First-principles data

| Formula | System | Functional | Remark | Energy relative to 0.667 rutile TiO2 + 0.333 rutile GeO2 [meV per formula unit] |
|---|---|---|---|---|
| TiO2/GeO2 superlattice (rutile phase, (100) stacking) | repeating sequence of 2 then 1 cation planes, unstressed cell | r2SCAN+rVV10 | not checked against measurements | 9.1 |